The etch step (*Si)SiHCl2 + HF(g) + H2O(g) → *SiH + H2O(g) + SiHCl2F(g) (HF breaking the last Si-Si back bond, with H2O as the proton's relay) on Si(111) surface with each topmost Si atom bonded to one H atom (1.15 nm² surface cell) was studied in r2SCAN+rVV10, where its ν_imag(TS) (lower bound) equals 694 1/cm.
Within r2SCAN+rVV10, the etch step (*O)2SiF2 + HCl(g) + NH3(g) → (*O)SiClF2 + *OH + NH3(g) (HCl breaking the Si-O back bond, with NH3 as the proton's relay; once the site has reacted with 1 HF) on a-SiO2 (4.1 OH/nm²) (cleavage of the 1.61 Å bond of the Si initially coordinated by F at 1.57 and 1.58 Å and O at 1.60 and 1.61 Å, cell area 1.45 nm²) (remark: one patch of a glass that a learned potential made; one site of one small amorphous model; the saddle covers only a later part of the step; the surface is metastable, as it has a lower form; so low a frequency is only rough) is found to have a ν_imag(TS) (lower bound) of 58 1/cm.
The reaction N-Zr(NMe2)3* + NH3 → N-Zr(NH2)(NMe2)2* + HNMe2 (co-reactant's ligand exchange; following N-H* + Zr(NMe2)4 → N-Zr(NMe2)3* + HNMe2; the grafted Zr is bonded to one NH and one NH2 of the surface) on β-Si3N4(0001) with 6.0 NH2 and 6.0 NH per nm² (1.50 nm² cell) was studied in r2SCAN+rVV10 (remark: the saddle covers only part of the step), where its lower bound on the imaginary vibrational wavenumber of the transition state equals 791 1/cm.
Within r2SCAN+rVV10, the reaction C3H8ClSi* + H2 → SiMe3Cl + H* at a full inhibitor layer of chlorotrimethylsilane (bound by SiMe3Cl → SiC3H8Cl* + ½ H2; 1.9 per nm²) on bare ruthenium(0001) (1.57 nm² supercell) (remark: some of the layer's molecules broke further as it was packed; the reference surface relaxed to a lower form; the surface rearranged as it relaxed) is found to have a lower bound on the magnitude of the imaginary vibrational frequency at the transition state of 1022 1/cm and a zero-point correction to the TS energy referenced to the separated reactants of 0.06 eV.
Within r2SCAN+rVV10, the etch step SOCl2(g) → Cl (on 3 Mo) + SOCl (near the surface, with no covalent bond to it) (SOCl2 breaking its S-Cl bond) on monolayer MoS2, with one top S in 16 missing (1.40 nm² surface cell) (remark: so low a frequency is only rough) is found to have a ν_imag(TS) (lower bound) of 126 1/cm.
Within r2SCAN+rVV10, the etch step (*Ge)3GeH + H2O(g) + H2O(g) → (*Ge)3Ge(OH) + H2(g) + H2O(g) (H2O replacing H, with a second H2O as the proton's relay) on Ge(111) surface with each topmost Ge atom bonded to one H atom (1.25 nm² surface cell) is found to have a ν_imag(TS) (lower bound) of 1186 1/cm.
The reaction Si2H6(g) + H* → Si2H5* + H2(g) (exchange with a surface group; the molecule's Si atom gives one of its own H atoms to the leaving group, and takes the surface's) at a surface Ge atom next to Si on H-covered Si(001)-2×1 (2.36 nm² surface cell) was studied in r2SCAN+rVV10, where its lower bound on the imaginary vibrational wavenumber of the transition state equals 879 1/cm.
The etch step *Al + *NH2 + HF(g) → *Al-F + NH3(g) (HF turning NH2 into NH3) on AlN(10-10), with one NH2 on each top Al and one H on each top N (0.93 nm² cell) was studied in r2SCAN+rVV10 (remark: the saddle covers only a later part of the step; so low a frequency is only rough), where its ν_imag(TS) (lower bound) equals 187 1/cm.
Within r2SCAN+rVV10, the etch step (*C)3Si(OH) + HBr(g) → (*C)3SiBr + H2O(g) (HBr replacing OH) on 4H-SiC(0001) with one OH bonded to every surface silicon atom (0.98 nm² surface cell) (remark: on the hexagonally stacked one of this polytype's two terraces; the saddle covers only a later part of the step; the saddle may be that of another motion; so low a frequency is only rough) is found to have a ν_imag(TS) (lower bound) of 94 1/cm.
Within r2SCAN+rVV10, the etch step *Ti + *OH + HF(g) + HF(g) → *Ti-F + HF(g) + H2O(g) (HF turning OH into H2O, with a second HF as the proton's relay) on anatase TiO2(001) hydroxylated to 4.7 terminal OH per nm² (1.28 nm² surface cell) is found to have a lower bound on ν‡, the imaginary frequency at the saddle point of 89 1/cm.